DFT results

When Cu₂InBSe₄ (102) in I4̄ is calculated with r2SCAN, the specific surface energy is 0.38 J/m2.